DFT results

* OH-terminated amorphous SiO₂ (4.1 OH nm⁻²), reaction [C6H4N3]* + Hf(NMe2)4 → NMe2* + [C6H4N3]Hf(NMe2)3 (Hf(NMe2)4 = tetrakis(dimethylamido)hafnium) at a full inhibitor layer of benzotriazole (bound by benzotriazole + OH* → C6H4N3* + H2O; 2.1 per nm²), 1.45 nm² slab cell, gas phase at 10 Pa: transition-state theory on HSE06-D3(BJ)//r2SCAN+rVV10 (remark: not checked against measurements; an unconfirmed saddle; one patch of a glass that a learned potential made; the slab has a lower form; with estimated vibrations) log10 of the net rate per site in s⁻¹ at 150 °C, ignoring competing reactions -6.5, log10 of the net rate per site in s⁻¹ at 250 °C, ignoring competing reactions -6.2, log10 of the net rate per site in s⁻¹ at 350 °C, ignoring competing reactions -5.9